GaAlP2 (P3m1), (11-20) surface, 11.5 Å film; PBEsol; CBM depth below vacuum 4.1 eV
SnGeSi14 (P-42m), neutral Ge-on-Si antisite (site 4 of 5), 32-atom cell; r2SCAN; calculated maximum gap around the Fermi energy 0.503 eV; calculated occupied-unoccupied gap 0.503 eV
hexagonal MoN (No. 194), As at the N position (AsN), 1/16 substitution; r2SCAN; energy of substitution 4.0 eV
rhombohedral N₂SnZn (No. 160), S at the N position (SN) (next to 3 Sn and 1 Zn), 1/14 substitution; PBEsol+D3(BJ) (remark: doubtful: it includes the strain energy of another functional's geometry); energy of substitution 0.7 eV
MnFePtNi (P4mm); rev-vdW-DF2; density of states N(E) averaged over approximately EF ± 0.2 eV 0.808 states/eV per atom; mean carrier speed at the Fermi energy 3.340 10⁵ m/s; spin polarization around the Fermi energy -35.40 %; largest on-site spin moment 3.380 μB
orthorhombic Bi₂O₈SbTa (No. 71); r2SCAN (remark: doubtful: it includes the strain energy of another functional's geometry); E_f -1.8 eV atom⁻¹
orthorhombic Nb₂Ta (No. 69); PBE; length of lattice vector a 3.308 Å; length of lattice vector b 4.695 Å; c lattice constant 14.04 Å; mass density 11.17 g/cc; mean distance to the closest neighbouring atom 2.865 Å; smallest interatomic separation 2.865 Å
monoclinic NbO₅V (No. 8); PET-MAD-S 1.6 (machine-learned potential); volume 13 Å³/atom